ωB97X-D3(BJ) gives the transition state of the gas-phase protolysis Ni(EtCp)2 + CH3OH → Ni(CH3O)(EtCp) + EtCpH (triplet path; EtCpH: 1-ethylcyclopentadiene) a forming H–C bond length of 1.26 Å and a Mayer bond index for the forming H-C bond of 0.61.